DFT results

According to r2SCAN+rVV10 with HSE06 band edges, orthorhombic Ca$_2$Sn (101)/monoclinic MgV$_2$O$_6$ (001) has an E$_v$(Ca$_2$Sn) - E$_v$(MgV$_2$O$_6$) of 3.28 eV and an E$_c$(Ca$_2$Sn) - E$_c$(MgV$_2$O$_6$) of -0.33 eV.
According to r2SCAN+rVV10, cubic Pd$_3$Sn (110) on a monoclinic Cu$_2$GeSe$_3$ (010) substrate (remark: this method failed a lab check: work of separation) has a work of separation (WoS) of 1.81 J m-2.
According to r2SCAN+rVV10, a CuZn (110)/Zr-terminated Zr$_2$SnC (0001) (211 MAX type) stack has an interfacial cleavage energy of 3.64 J m-2, an adhesion work (no more than twice the surface energy of the metal) of 3.23 J m-2, an angle of contact of 0 deg and an interfacial separation of 2.35 Å.
According to r²SCAN, the interface between PdSb$_2$ and AlSb (110) has an interfacial energy per unit area (γ$_{int}$) of 0.71 J m-2.
According to r2SCAN+rVV10, Cm AlGa3N4(010) [wurtzite (11-20)] on Pm-3m LaAlO3(100) has a work of separation (WoS) of 2.74 J m-2, a shortest interatomic distance across the interface of 1.86 Å and an interface dipole potential step ΔV of 1.14 eV.
According to r2SCAN+rVV10, Fd-3m Mg2GeO4(110) on Amm2 KNbO3(010) has a work of separation (WoS) of 2.98 J m-2, a shortest interatomic distance across the interface of 1.79 Å and an interface dipole potential step ΔV of 0.99 eV.
According to r2SCAN+rVV10, rhombohedral Ni$_3$S$_2$ (10-11) on an orthorhombic BiInO$_3$ (110) substrate (remark: this method failed a lab check: work of separation) has a work of separation (WoS) of 0.68 J m-2.
According to r2SCAN+rVV10, cubic TmAu (110) on a tetragonal Ga$_2$AsP (100) [zincblende (110)] substrate has a shortest interatomic distance across the interface of 2.65 Å and an interface dipole potential step ΔV of -1.00 eV.
At the r²SCAN level, the interface between PdGe and Cd$_2$SeTe (110) shows an interfacial energy per unit area (γ$_{int}$) of 0.62 J m-2.
According to r2SCAN with HSE06 band edges, the CoPt/a-HfO$_2$ interface (remark: a learned potential made the glass; doubtful) has a hole Schottky barrier of 3.102 eV.
According to r²SCAN, the interface between Zn and InP (001) has an interfacial energy per unit area (γ$_{int}$) of 0.53 J m-2.
At the r2SCAN with HSE06 band edges level, the interface between Au$_5$Sn and 6H-SiC (0001) (remark: this method failed its lab check) shows an electron Schottky barrier of 1.17 eV and a hole Schottky barrier of 1.74 eV.
According to r2SCAN+rVV10, Fm-3m CrN(100) on P42/mnm GeO2(110) has a work of separation (WoS) of 1.34 J m-2, a shortest interatomic distance across the interface of 2.02 Å and an interface dipole potential step ΔV of -1.18 eV.
At the r2SCAN+rVV10 with HSE06 band edges level, cubic AlP (100)/cubic ZnS (100), coincidence cell 2 (remark: this method missed its lab check) shows an E$_c$(AlP) - E$_c$(ZnS) of -0.88 eV.
At the a dielectric-dependent hybrid+SOC level, the CaSn0.75Hf0.25O3/CaHf0.5Zr0.5O3 heterojunction, pseudomorphic on CaSn0.75Hf0.25O3(001) (remark: this method failed a lab check: barrier for electrons) shows an E$_c$(CaHf0.5Zr0.5O3) - E$_c$(CaSn0.75Hf0.25O3) of 1.019 eV.
According to r2SCAN+rVV10, the TiSe$_2$/1L GeS junction has an unrelaxed work of separation W$_{sep}$ of 0.322 J m-2, an interfacial spacing of 3.146 Å, a WF of the contact of 5.518 eV and a change in vacuum level upon adsorption of the 2D material of -0.263 eV.
At the r2SCAN+rVV10 with HSE06 band edges level, cubic BaMoO$_3$ (110) deposited on polar orthorhombic ZrO$_2$ (110) (remark: this method failed a lab check: a barrier's change between two metals on one substrate) shows an electron Schottky barrier of 1.81 eV and a hole Schottky barrier of 3.69 eV.
At the r2SCAN+rVV10 with HSE06 band edges level, P4/nmm BaHCl(001) on I-42d CuGaTe2(110) shows an E$_v$(BaHCl) - E$_v$(CuGaTe$_2$) of -1.42 eV and an E$_c$(BaHCl) - E$_c$(CuGaTe$_2$) of 1.81 eV.
At the r2SCAN+rVV10 level, orthorhombic P$_2$O$_5$ (100) on a B3 BeTe (110) substrate shows a work of separation (WoS) of 0.22 J m-2, a shortest interatomic distance across the interface of 1.70 Å and an interface dipole potential step ΔV of -0.63 eV.
According to r2SCAN with HSE06 band edges, the crystalline RuZn/a-HfO$_2$ interface (remark: a learned potential made the glass; doubtful) has a hole Schottky barrier of 3.442 eV.
At the r2SCAN+rVV10 with HSE06 band edges level, a Ga (010)/YVO$_4$ (110) (zircon type) stack shows an electron Schottky barrier of 0.35 eV.
According to r2SCAN+rVV10 with HSE06 band edges, ζ-Fe2N-type W$_2$C (010) deposited on cubic BAs (110) (remark: this method failed a lab check: a barrier's change between two metals on one substrate) has an electron Schottky barrier of 1.61 eV and a hole Schottky barrier of 0.15 eV.
According to r2SCAN+rVV10 with HSE06 band edges, P42/nmc ZrO2(101) on R-3m Bi2GeTe4(0001) has an E$_v$(ZrO$_2$) - E$_v$(Bi$_2$GeTe$_4$) of -2.79 eV.
At the r2SCAN+rVV10 level, face-centered cubic Pb (100) on a tetragonal PtS (101) substrate shows a shortest interatomic distance across the interface of 2.84 Å and an interface dipole potential step ΔV of -1.41 eV.